Calculated properties

[DFT (PBE)] potassium rubidium tin oxide (KRbSn₂O₃) (space group R3̄m, No. 166), V_{K}[0], 28-atom cell, from the pure elements (remark: doubtful: it includes the strain energy of another functional's geometry): defect formation energy = 2.45 eV
[MACE-MPA-0 (machine-learned potential)] vanadium cobalt nickel silicide (VCoNiSi₃) (space group R3m, No. 160), (112̄0) surface plane, 3.8 Å film: surface energy = 1.63 J/m2
[DFT (PBEsol)] ZnBi2O6 (space group Pmn21): volume = 13.4 Å³/atom
[rev-vdW-DF2] alpha-germanium(II) sulfide, 2D sheet, 4 layers (remark: doubtful): mean electron mass = 1.64 m_e
[DFT (PBE)] Al3GaP2As2 (space group Fmm2): mean distance from Ga to its 4 nearest neighbours = 2.441 Å
[r2SCAN+SOC] AgAl intermetallic (space group R3̄m, No. 166), (112̄0) surface plane, 7.4 Å film: work function = 4.41 eV
[r2SCAN meta-GGA] Th₄Al₇Zn intermetallic (space group C222₁, No. 20), middle pair: density of states within about 0.4 eV of the Fermi level = 0.774 states/eV per atom, interaction energy of the pair (negative for attraction) = 0.006 eV
[DFT (PBE)] CSi₂ (space group Imma, No. 74): density of states within about 0.2 eV of the Fermi level = 0.293 states/eV per atom
[DFT (PBEsol)] HfZr2N3 (space group P-3m1): energy of formation = -1.98 eV/atom
[PET-OMat-S (machine-learned potential)] In3P2As (space group P3m1), (11-20) surface, 4.2 Å film: surface energy = 0.43 J/m2
[BLYP] In (space group Im-3m), Cd substituting for In, 1 in 32 (remark: doubtful): density of states within about 0.4 eV of the Fermi level = 0.525 states/eV per atom
[HSE06@PBE] Sn₂S₃Se (space group Pmc2₁, No. 26), 2D sheet, 1 layer: theoretical band gap = 1.79 eV
[DFT-LDA] stannous sulfide (space group Pnma, No. 62), (010) surface plane, 4.0 Å film: ionization energy = 5.21 eV; vs experiment: SnS (Pnma): ionisation energy 4.71 eV (single crystal, 300 K, XPS)
[DFT (PBEsol)] B₄N₃P (space group Cm, No. 8): bulk modulus = 170 GPa
[DFT (PBE)] Fe2Co2Ni (space group C2/m), (001) surface, 10.9 Å film: mean distance to the nearest neighbour = 2.456 Å, distance between the film's outermost nuclei = 9.617 Å, shortest distance between two atoms = 2.447 Å
[HSE06 hybrid DFT] CdZn₂SeTe₂ (space group P3m1, No. 156), (112̄0) surface plane, 8.5 Å film: electron affinity = 3.38 eV
[PET-OMAD-S (machine-learned potential)] CuGaI3Br (space group Cm) (remark: doubtful: it includes the strain energy of another functional's geometry): energy of mixing from CuGaBr4 and CuGaI4 in the C2/m structure = 2.340 meV/atom
[DFT-LDA] elemental manganese (space group Fm3̄m, No. 225) (remark: doubtful): Poisson's ratio (Hill average) = 0.309, longitudinal speed of sound in a polycrystal = 7.631 km/s, transverse speed of sound in a polycrystal = 4.012 km/s, elastic Debye temperature = 618.0 K; vs experiment: Mn (A12, I-43m): Poisson's ratio 0.236, transverse speed of sound 3280 m/s; Mn (I-43m): longitudinal speed of sound 5.56 km/s (298 K), Debye temperature 410 K (calorimetric, low-temperature limit)
[DFT (PBE)] titanium tin oxide (TiSnO₄) (space group Cmmm, No. 65), Zr_{Ti}, 1 in 4 (remark: doubtful: it includes the strain energy of another functional's geometry): substitution energy = -1.09 eV
[MACE-MPA-0 (machine-learned potential)] potassium titanium tin oxide (KTiSn₂O₆) (space group Amm2, No. 38): volume = 20.0 Å³/atom
[DFT (PBE)] α-cristobalite germanium(IV) oxide (space group P4₁2₁2, No. 92), (001) surface plane, 9.1 Å film: ionization energy = 8.09 eV
[DFT (PBEsol)] ZnAl2O4 spinel (space group Fd-3m), neutral H interstitial, 28-atom cell: largest shift of a host atom = 0.037 Å
[DFT (PBE)] Ta₂W intermetallic (space group P4/mmm, No. 123), V_{Ta}[0] (next to 8 W), 24-atom cell, W-rich: defect formation energy = 4.82 eV
[DFT (PBE)] rutile vanadium(IV) oxide, (100) surface plane, 4.6 Å film: work function = 5.48 eV; vs experiment: VO2 (P21/c): work function 4.81 eV
[SevenNet-0 (machine-learned potential)] RuNbO4 (space group Cmmm) (remark: without LO-TO splitting): top optical phonon = 618 cm-1
[HSE06 hybrid DFT] zinc-blende SiGe (space group F-43m), neutral H interstitial, 54-atom cell (remark: doubtful): net spin moment of the cell = 1 μB
[vdW-DF-cx] ZrTaSnSe6 (space group P3m1), neutral Se interstitial, 36-atom cell, from the pure elements (remark: doubtful: it includes the strain energy of another functional's geometry): defect formation energy = 2.27 eV
[HSE06 hybrid DFT] GaAl₄As₃Sb₂ (space group Cm, No. 8), Sn_{Al} (site 4 of 4), 1 in 12 (remark: doubtful): net spin moment of the cell = 0.500 μB, largest spin moment on one atom = 0.070 μB
[DFT (PBEsol)] gallium monophosphide, slab cut parallel to the (110) plane, about 10 Å thick, with As for the outermost P: theoretical smallest direct gap = 1.447 eV
[DFT (PBE)] yttrium scandium indium nitride (Y₂ScInN₄) (space group R3m, No. 160): lattice constant a = 3.387 Å, lattice constant c = 32.60 Å
[rev-vdW-DF2] AgCrP₂Se₆ (space group C2, No. 5), 2D sheet, 1 layer: net moment = 0.30 μB/atom
[CHGNet 0.3.0 (machine-learned potential)] AgCoAlO3 (space group Imm2) (remark: not the ground state): shear modulus (Hill average) = 20.86 GPa, Young's modulus (Hill average) = 58.72 GPa, highest zone-centre vibration of the computed cell = 646.8 cm⁻¹, Poisson's ratio (Hill average) = 0.408, longitudinal speed of sound in a polycrystal = 4.843 km/s, transverse speed of sound in a polycrystal = 1.913 km/s